Formula & System & Theory & Remark & Thermodynamic energy threshold E$_{thr}$ at 0 K [eV] \\
\hline
SiH$_{3}$SiHCl⁺ formation from gas-phase Si$_{2}$H$_{5}$Cl (e⁻ + Si$_{2}$H$_{5}$Cl → SiH$_{3}$SiHCl⁺ + H + 2e⁻) & parent molecule: chlorodisilane & PBE0-D3(BJ)//ωB97X-D3(BJ) & not checked against measurements & 11.03 \\
gas-phase dissociative electron attachment e⁻ + BCl2(SMe) → BCl(SMe) + Cl⁻ & - & CCSD(T)//ωB97X-D3(BJ) & not checked against measurements & 1.50 \\
the gas-phase ion-pair formation e⁻ + ZnEt2(PMe3) → ZnEt(PMe3)⁺ + C2H5⁻ + e⁻ & - & PBE0-D3(BJ)//ωB97X-D3(BJ) & not checked against measurements & 7.47 \\
TiCl$_{3}$⁺ + NC$_{4}$H$_{8}$ + 2e⁻ channel in electron ionization of gas-phase TiCl$_{3}$(NC$_{4}$H$_{8}$) & ligand: pyrrolidino & B2GP-PLYP-D3(BJ)//ωB97X-D3(BJ) & not checked against measurements & 12.19 \\
gas-phase dissociative electron attachment e⁻ + SiMe3(OiPr) → SiMe2(OiPr) + CH3⁻ & - & r²SCAN-D4//ωB97X-D3(BJ) & not checked against measurements & 3.78 \\
gas-phase dissociative ionization e⁻ + SiHMeCl → SiMeCl⁺ + H + 2 e⁻ & - & CCSD(T)//ωB97X-D3(BJ) & not checked against measurements & 11.04 \\
dissociative electron ionisation of an isolated IrO$_{2}$(OH) molecule giving neutral IrO(OH), O⁺ and 2 outgoing electrons & - & ωB97M-V//ωB97X-D3(BJ) & not checked against measurements & 18.07 \\
the gas-phase dissociative ionization e⁻ + InOI → InI⁺ + O + 2 e⁻ & - & CCSD(T)//ωB97X-D3(BJ) & not checked against measurements & 11.18 \\
the gas-phase dissociative ionization e⁻ + Se(OH)(OEt) → Se(OEt)⁺ + OH + 2 e⁻ & - & ωB97M-V//ωB97X-D3(BJ) & not checked against measurements & 11.40 \\
gas-phase negative ion formation via e⁻ + GaCl$_{2}$ → GaCl + Cl⁻ & - & ωB97M-V//ωB97X-D3(BJ) & not checked against measurements & -1.62 \\
the gas-phase dissociative electron attachment e⁻ + CrO2H(OiPr) → Cr(O)H(OiPr) + O⁻ & - & ωB97M-V//ωB97X-D3(BJ) & not checked against measurements; the double hybrid and the other functionals disagree & 2.83 \\
dissociative electron ionisation of an isolated CBr$_{2}$I$_{2}$ molecule giving neutral CBr$_{2}$I, I⁺ and 2 outgoing electrons & - & PBE0-D3(BJ)//ωB97X-D3(BJ) & - & 11.90 \\